Calculated properties

InGaZnO4 (amorphous, low density, 4.75 g/cm³), O atom (bonded to 2 Ga and 1 Zn at 1.81 to 1.98 Å), defect-free, quenched sample 3 / r2SCAN meta-GGA (remark: such values missed their lab check; a learned potential made the glass) / quadrupole coupling C_Q of ¹⁷O: 5.59 MHz / field-gradient asymmetry η: 0.62
amorphous SiO2 with 4.1 OH per nm², reaction aniline → NHPh* + H* (by N-H scission, opening one of the surface's Si-O bonds), 1.45 nm² cell, gas at 10 Pa / transition-state theory on ωB97M-V//r2SCAN+rVV10 (remark: r2SCAN+rVV10 missed its lab check on sticking probabilities; one patch of a glass that a learned potential made; the slab has a lower form; with estimated vibrations) / log10 of the rate constant of the reaction from the adsorbed state in s⁻¹ (250 °C): -5.4